First-principles data

At the r²SCAN level, an O vacancy with added H near the interface of amorphous SiO2 on amorphous InGaZnO4 (model 2) (2.3 Å into the amorphous InGaZnO4 from interface 1) (remark: one site in one model; the defect moves or rebonds away from this site; an unsure charge correction; a lower structure may be missing; the passivant doesn't stay bonded at the defect; a nearby site is lower; a lower state of another sort isn't counted; includes a wider rearrangement of the stack; not checked against measurements) shows a ΔE_pass relative to H2 molecules, E_F at mid-gap of a-InGaZnO4 (negative = exothermic) of -1.24 eV. According to HSE, a C dangling bond with three Si neighbors and an added H atom near the polar 4H-SiC/SiO2 interface in model 3 (0.9 Å deep in 4H-SiC, interface 2, C-face (000-1) 4H-SiC/SiO2) (remark: one site in one model; a lower structure may be missing; this method missed its lab check) has a ΔE_rxn of passivation by atom exchange with molecular H2 (< 0 if exothermic, mid-gap Fermi level in 4H-SiC) of -2.22 eV.